First-principles data

## moissanite-6H (SiC)
r²SCAN results
electronic permittivity by r2SCAN: 6.61
measured: electronic permittivity = 6.52 (6H)

## YAg₃Si₂O₇ (space group P6₃/m, No. 176)
r²SCAN results
electronic permittivity by r2SCAN: 3.60

## beta-SnF2 (space group P212121)
r²SCAN results
electronic permittivity by r2SCAN: 3.24

## Sr₂BeAs₂ (space group Ibam, No. 72)
r²SCAN results
electronic permittivity by r2SCAN: 8.24

## Sr₂Ag₂SeSF₂ (space group P4/nmm, No. 129)
r²SCAN results
electronic permittivity by r2SCAN: 4.91

## CuZnGa2Si3BN8 (space group Pc)
r²SCAN results
electronic permittivity by r2SCAN: 5.19

## ScSF (space group P4₂/mmc, No. 131)
r²SCAN results
electronic permittivity by r2SCAN: 5.14

## LiNbO3-type ZnGeO₃
r²SCAN results
electronic permittivity by r2SCAN: 4.29

## Ga₂SbAs (space group I4̄2d, No. 122)
r²SCAN results
electronic permittivity by r2SCAN: 13.50

## wurtzite-derived Zn₃MoN₄
r²SCAN results
electronic permittivity by r2SCAN: 6.89

## Dy₂S₃ (space group Pnma, No. 62)
r²SCAN results
electronic permittivity by r2SCAN: 7.24
measured: Dy2S3 (γ, Th3P4-defect structure, I-43d): electronic permittivity = 7.8

## BiSc₃(BO₃)₄ (space group R3, No. 146)
r²SCAN results
electronic permittivity by r2SCAN: 3.81

## Ti₂RuIr₂GeSi (space group I2₁2₁2₁, No. 24)
r²SCAN results
electronic permittivity by r2SCAN: 24.51

## Ge₃MoTe₃O₂F₁₆ (space group C2, No. 5)
r²SCAN results
electronic permittivity by r2SCAN: 3.12

## CdIn₂GeN₄ (space group Pmn2₁, No. 31)
r²SCAN results
electronic permittivity by r2SCAN: 7.19

## NaLuW₂O₈ (space group I4̄, No. 82)
r²SCAN results
electronic permittivity by r2SCAN: 3.87

## Tl₃Zn₂Ta₃O₁₄ (space group R3̄m, No. 166)
r²SCAN results
electronic permittivity by r2SCAN: 6.29

## Ag3SbSe2S2 (space group C2)
r²SCAN results
electronic permittivity by r2SCAN: 9.84

## Na₂Ge₂Se₅ (space group Pna2₁, No. 33)
r²SCAN results
electronic permittivity by r2SCAN: 5.68

## Mg2V2O7 (space group P-1)
r²SCAN results
electronic permittivity by r2SCAN: 3.76

## MgHgSi₂O₆ (space group C2/c, No. 15)
r²SCAN results
electronic permittivity by r2SCAN: 3.24

## Dy12TiSi11O41 (space group Cm)
r²SCAN results
electronic permittivity by r2SCAN: 3.22

## TaIrSn (space group P42/mmc)
r²SCAN results
electronic permittivity by r2SCAN: 17.03

## AcWN₃ (space group R3c, No. 161)
r²SCAN results
electronic permittivity by r2SCAN: 10.65